Simulation summary

elementary step SiClF$_2$* + * → SiClF* + F* on NiSi$_2$(111) with Si termination by rev-vdW-DF2 (remark: not checked against measurements) => ΔE of reaction with adsorbates at infinite separation 0.26 eV
conversion of surface-bound cyclo[CH(O)CH$_2$CH$_2$CHCHCH] to cyclo[CCHCH(O)CH$_2$CH$_2$CH] by O adatoms, with OH* as co-product, on Ru(0001) by optB88-vdW//rev-vdW-DF2 (remark: not checked against measurements) => ΔE of reaction with adsorbates at infinite separation 0.81 eV
the reaction Al(N(CH3)2)3* + Ta(CH3)3Cl2* → Al(N(CH3)2)3Cl* + Ta(CH3)3Cl* on Al-terminated Al3Ta(110) by rev-vdW-DF2 (remark: this method puts whole depositions too far uphill; an adsorbed state has a lower form, perhaps behind a barrier) => ΔE of reaction with adsorbates at infinite separation -1.53 eV
amorphous HfO$_2$ film surface with an areal OH density of 6.7/nm², reaction OH* + Hthd → thd* + H2O (Hthd = 2,2,6,6-tetramethyl-3,5-heptanedione (enol)), simulation cell cross-section 2.39 nm² by r2SCAN+rVV10 (remark: not checked against measurements; one patch of a glass that a learned potential made) => final-state energy with products adsorbed, relative to reactants at infinite separation -1.51 eV
Al(CH$_3$)$_3$Br* → Al(CH$_3$)$_2$Br* + CH$_3$* step on the Al-terminated (110) facet of γ-TiAl by RPBE//rev-vdW-DF2 (remark: this method puts whole depositions too far uphill) => ΔE of reaction with adsorbates at infinite separation -0.31 eV
bare TiN(100), reaction Sn(NMe2)4 → Sn(NMe2)3* + NMe2* (dissociative adsorption), 1.16 nm² cell by rev-vdW-DF2//r2SCAN+rVV10 (remark: not checked against measurements) => reaction energy from separated reactants to product -3.16 eV, ΔE$_{rxn}$ from the separated reactants to the product, at the most favourable site found -4.29 eV
bare Mo(110), reaction C6H17N2Si* + H2 → SiMe2(NMe2)2 + H* at a full inhibitor layer of bis(dimethylamino)dimethylsilane (bound by SiMe2(NMe2)2 → SiC6H17N2* + ½ H2; 2.0 per nm²), 1.54 nm² cell by r2SCAN+rVV10 (remark: this method missed its lab check on layers' densities and losses) => final-state energy with products adsorbed, relative to reactants at infinite separation -0.44 eV, energy of the separated products relative to the separated reactants 0.35 eV, product desorption energy 0.79 eV
bare C54-TiSi2(001), etch step Cl2(g) → 2 Cl (each on 1 Ti) (Cl2 breaking its Cl-Cl bond), 1.57 nm^2 surface supercell by rev-vdW-DF2//r2SCAN+rVV10 (remark: not checked against measurements; the surface is metastable, as it has a lower form) => reaction energy relative to the separated reactants -5.64 eV